First-principles data

a gas-phase ligand-exchange intermediate (reactants ReF<sub>6</sub> + BH<sub>3</sub>, products ReHF<sub>5</sub> + BH<sub>2</sub>F) (doublet, with both the old and the new bonds) was studied in ωB97X-D3(BJ), where its Re–F separation for the bond that undergoes scission in the reaction equals 2.11 Å, its Mayer bond order for the rhenium–fluorine bond that undergoes cleavage in the reaction equals 0.41, its B–H separation for the bond that undergoes scission in the reaction equals 1.37 Å, its Mayer bond order for the boron–hydrogen bond that undergoes cleavage in the reaction equals 0.39, its Re-H bond distance (bond that forms during the reaction) equals 1.76 Å and its Mayer bond order (MBO) of the Re–H bond created during the reaction equals 0.56.